Computed values

crystal  space group  case  functional  interatomic separation r(Ni-N) for the 3 N atoms closest to Ni [Å]  force constant k of the Ni–N stretch (3 nearest N atoms) [eV/Å²]  interatomic separation r(Ni-Ga) for the 3 Ga atoms closest to Ni [Å]  force constant k of the Ni–Ga stretch (3 nearest Ga atoms) [eV/Å²]  nickel–nitrogen separation for the 4th to 6th closest neighbouring nitrogen atoms [Å]  Ni–N stretching force constant for the 4th to 6th nearest N atoms [eV/Å²]
wurtzite GaN  P63mc  interstitial Ni, charge +2, 2 unpaired electrons  HSE06 hybrid DFT  2.06  5.1  2.28  9.8  2.36  -0.3